Calculated properties

crystal	symmetry	case	functional	remark	result
orthorhombic In2BiTe (indium bismuth telluride)	Cmcm	(001) surface plane, d_slab = 9.2 Å	DFT-r2SCAN	-	density of states within about 0.2 eV of the Fermi energy 0.300 states/eV per atom
CaPd2PAs	I4mm	(100) surface, 8.4 Å film	DFT-HSE06	-	density of states within about 0.2 eV of the Fermi energy 0.296 states/eV per atom
Ca2YAu2AgIn3	Amm2	-	AM05	doubtful	density of states within about 0.2 eV of the Fermi energy 0.538 states/eV per atom
rhombohedral La-Pd-Ga-Al compound LaPdGaAl (11-20)	R3m	d_slab = 6.4 Å	DFT-r2SCAN	-	density of states within about 0.2 eV of the Fermi energy 0.819 states/eV per atom
Mg-Ti-Zn compound MgTiZn2	-	(110) slab, ~9 Å thick	HISS	-	density of states within about 0.2 eV of the Fermi energy 0.346 states/eV per atom
tetragonal Sc-Fe-Ga compound Sc4FeGa3 (110)	P4/mmm	d_slab = 4.5 Å	DFT-HSE06	-	density of states within about 0.2 eV of the Fermi energy 0.416 states/eV per atom
Ca4PtAu	P4/mmm	-	DFT-HSE06	-	density of states within about 0.2 eV of the Fermi energy 0.344 states/eV per atom
Sc-Au-Ag compound ScAu8Ag2	-	(100) slab, roughly 14 angstroms thick, using the ordered phase's crystallographic axes, outermost silver atoms replaced by lithium	vdW-DF-cx	doubtful	density of states within about 0.2 eV of the Fermi energy 0.258 states/eV per atom
tetragonal LaRuPdSi2 (lanthanum ruthenium palladium silicide)	I-4m2	(100) surface plane, d_slab = 10.3 Å	DFT-r2SCAN	-	density of states within about 0.2 eV of the Fermi energy 0.470 states/eV per atom
hexagonal Co-Pd compound Co2Pd	P-62m	-	optPBE-vdW	-	density of states within about 0.2 eV of the Fermi energy 0.884 states/eV per atom; near-EF spin polarization -71.13 %; maximum atom-resolved spin moment 1.762 Bohr magnetons
tetragonal Pt-Cu compound Pt4Cu (110)	I4/m	d_slab = 4.3 Å	DFT-PBEsol	-	density of states within about 0.2 eV of the Fermi energy 1.740 states/eV per atom
Sr2Ca2Mg	I4/mmm	(110) surface, 8.8 Å film	r²SCAN+SOC	doubtful	density of states within about 0.2 eV of the Fermi energy 1.155 states/eV per atom
rhombohedral Rh-Zn-Sn compound Rh2ZnSn4	R-3m	-	DFT-HSE06	-	density of states within about 0.2 eV of the Fermi energy 0.328 states/eV per atom
AgCu	P4/mmm	(110) surface, 4.1 Å film	r²SCAN+D4	doubtful	density of states within about 0.2 eV of the Fermi energy 0.253 states/eV per atom
rhombohedral Ir-Co-Pt compound Ir2CoPt	R3m	-	vdW-DF2	-	density of states within about 0.2 eV of the Fermi energy 1.152 states/eV per atom; Fermi velocity averaged over the Fermi surface 4.131 10⁵ m/s; near-EF spin polarization -17.12 %; maximum atom-resolved spin moment 1.585 Bohr magnetons
tetragonal Sc-Ni-Al compound Sc2NiAl (110)	P4/mmm	d_slab = 11.3 Å	DFT-HSE06	-	density of states within about 0.2 eV of the Fermi energy 0.601 states/eV per atom
orthorhombic Au-Ag compound AuAg	Pmma	-	OFR2	-	density of states within about 0.2 eV of the Fermi energy 0.279 states/eV per atom; Fermi velocity averaged over the Fermi surface 11.92 10⁵ m/s
monoclinic TaWS2Se2	Cm	two-dimensional (2D) nanosheet, 2-layer	rVV10	-	density of states within about 0.2 eV of the Fermi energy 0.524 states/eV per atom
monoclinic Hf3TaSe8 (hafnium tantalum selenide)	P2/m	two-dimensional (2D) nanosheet, 2-layer	r²SCAN+SOC	-	density of states within about 0.2 eV of the Fermi energy 0.296 states/eV per atom
Ni5Zn2As	I4/mmm	-	r²SCAN+rVV10	-	density of states within about 0.2 eV of the Fermi energy 0.739 states/eV per atom
orthorhombic Ni-Ag-Sn compound Ni2AgSn	Ama2	-	WC	-	density of states within about 0.2 eV of the Fermi energy 0.665 states/eV per atom
Hf3IrAu2Al3	P-62m	-	DFT (LDA)	-	density of states within about 0.2 eV of the Fermi energy 0.520 states/eV per atom
hexagonal Y-Ru compound YRu2 (10-10)	P6_3/mmc	d_slab = 13.5 Å	DFT-PBEsol	-	density of states within about 0.2 eV of the Fermi energy 1.282 states/eV per atom
tetragonal Co-Ni-Ag compound Co2NiAg (110)	P4mm	d_slab = 5.5 Å	DFT-r2SCAN	-	density of states within about 0.2 eV of the Fermi energy 0.923 states/eV per atom; near-EF spin polarization -65.31 %; maximum atom-resolved spin moment 2.030 Bohr magnetons
BaMg2Au	Cmcm	-	DFT-PBEsol	-	density of states within about 0.2 eV of the Fermi energy 0.531 states/eV per atom; VRH shear modulus G 20.22 GPa; Young's modulus (Voigt–Reuss–Hill average) 50.78 GPa; ν_VRH 0.256; isotropic aggregate VP 3.242 km/s; polycrystalline shear wave velocity 1.858 km/s
Fe3PtNi3	I4mm	(100) surface, 3.8 Å film	DFT-HSE06	-	density of states within about 0.2 eV of the Fermi energy 0.279 states/eV per atom; near-EF spin polarization -14.97 %; maximum atom-resolved spin moment 3.547 Bohr magnetons
monoclinic Ba-Cu-Ga compound Ba8CuGa2 (001)	C2/m	d_slab = 15.0 Å	DFT-PBEsol	-	density of states within about 0.2 eV of the Fermi energy 1.180 states/eV per atom
tetragonal Rh-Pt-Ni-Al compound RhPt2Ni2Al5 (110)	P4/mmm	d_slab = 6.2 Å	HSEsol+SOC	-	density of states within about 0.2 eV of the Fermi energy 0.309 states/eV per atom
hexagonal Hf-Pt-Al compound HfPtAl	P-62m	-	DFT (LDA)	-	density of states within about 0.2 eV of the Fermi energy 0.406 states/eV per atom
V5Sn	Cmmm	(100) surface, 8.7 Å film	DFT-PBEsol	-	density of states within about 0.2 eV of the Fermi energy 1.136 states/eV per atom
hexagonal Ir-Zn compound Ir3Zn (11-20)	P-6m2	d_slab = 5.4 Å	DFT-r2SCAN	-	density of states within about 0.2 eV of the Fermi energy 1.142 states/eV per atom
ScPd6Ga2	C2/m	(010) surface, 9.0 Å film	DFT-HSE06	-	density of states within about 0.2 eV of the Fermi energy 0.391 states/eV per atom